{"compound": "Zn3GeO5", "space_group": "P2, No. 3", "method": "r²SCAN", "density ρ [g/cm3]": 6.24, "ΔE vs. competing phases [meV per atom]": 60, "cohesive energy (E_coh) [eV atom⁻¹]": 4.17}
{"compound": "Zr2Fe3Co", "space_group": "R-3m, No. 166", "method": "r2SCAN+rVV10", "site magnetic moment (max.) [μB]": 2.56, "μ_0M_s [T]": 0.92, "magnitude of the spin polarization at the Fermi level [%]": 8, "energetic preference for ferromagnetism over the lowest-lying alternative ordering [meV per magnetic atom]": 90}
{"compound": "Pb3CdZn2O6(OH)6", "space_group": "P2_1/c, No. 14", "method": "r2SCAN+rVV10", "Young's modulus of elasticity [GPa]": 145}
{"compound": "ZnGaPO", "space_group": "Pna21", "method": "r2SCAN+rVV10", "cell volume per atom [Å^3/atom]": 15.4}
{"compound": "Sr2RhSe3F", "space_group": "Pnma, No. 62", "method": "r²SCAN", "density ρ [g/cm3]": 5.62, "ΔE vs. competing phases [meV per atom]": 150, "cohesive energy (E_coh) [eV atom⁻¹]": 4.46}
{"compound": "LiFeSe2", "space_group": "P-42m, No. 111", "method": "r2SCAN+rVV10", "density ρ [g/cm3]": 3.70, "cohesive energy (E_coh) [eV atom⁻¹]": 3.74}
{"compound": "Ru2WO6", "space_group": "P2_1/c, No. 14", "method": "r²SCAN", "ΔE vs. competing phases [meV per atom]": 26, "DOS at E_F [per eV per atom]": 0.34}
{"compound": "Nb2MnFe3(10-13)", "space_group": "P6_3/mmc, No. 194", "method": "r²SCAN", "γ_surf [J/m²]": 2.61}